Computed values

When V4FeW3 [Im-3m] (shear strain of +1.8% between the [110] and [001] directions) is calculated with AM05, the DOS within ~0.2 eV of EF is 0.543 states/eV per atom, the strain-induced change in total energy is 1.087 meV atom⁻¹ and the shear stress is 1.524 GPa.

When ZnPd2In [Fm-3m] is calculated with PET-OMat-S (machine-learned potential), the volume is 16 A^3/atom.